Computed values

At the r2SCAN level, vacancy-ordered double perovskite cesium hexachlorotungstate(IV) shows an electronic density of states near the Fermi level (within about 0.2 eV) of 1.403 states/eV per atom.
According to LDA, potassium lithium sulfide (KLiS) in P4/nmm has an average volume per atom of 20.0 Å³ per atom.
At the HSE06 level, rocksalt calcium monoselenide in Fm-3m shows a calculated minimum direct energy gap of 4.012 eV. In the lab, it shows a smallest direct gap of 4.9 eV (NaCl type, single crystal, 2 K, direct gap at X point).
According to LDA, Ga3AlP4 in I-42m has a calculated minimum direct energy gap of 1.505 eV.